DFT results

[r²SCAN] orthorhombic Ca2Zn3Sn6 [Cmcm, No. 63]: Ca 3d partial density of states at the Fermi level per eV per Ca atom = 0.20, Zn 3d partial density of states at the Fermi level per eV per Zn atom = 0.009, Sn 5s partial density of states at the Fermi level per eV per Sn atom = 0.033, Sn 5p partial density of states at the Fermi level per eV per Sn atom = 0.27
[r²SCAN+rVV10] triclinic C28H16Cu2F8N2O10 [P-1, No. 2]: elastic stiffness constant C45 = -1.9 GPa, elastic stiffness constant C46 = 7.3 GPa, elastic stiffness constant C56 = -0.7 GPa
[r²SCAN+rVV10] triclinic C26H40FeN2O2 [P-1, No. 2]: electron effective mass = 17.00 m_e
[r²SCAN+U] triclinic LiNpO2(PO4) [P-1, No. 2]: average partial charge on lithium by Bader partitioning = 0.92 e, average partial charge on neptunium by Bader partitioning = 2.97 e, average partial charge on phosphorus by Bader partitioning = 3.88 e, average partial charge on oxygen by Bader partitioning = -1.29 e
[r²SCAN with spin–orbit coupling] Ba2TiS4 [Pnma]: r2SCAN gap with SOC = 2.42 eV
[r²SCAN] monoclinic Sr8InSn2 [C2/m, No. 12], recoil-free γ-ray resonance absorption by tin-119: δIS (Sn, rel. to CaSnO3 or SnO2) = 1.89 mm/s
[r²SCAN+rVV10 shifted to the HSE06 gap] monoclinic LiScCl4 [P2/m, No. 10]: refractive index (589 nm, 28° from c) = 1.80, refractive index n along [010] at λ = 589 nm = 1.85, refractive index at 589 nm for light polarized at 26° to a = 1.90
[r²SCAN] Ti2Rh3Al [P-3m1]: atomic volume = 14.3 Å³/atom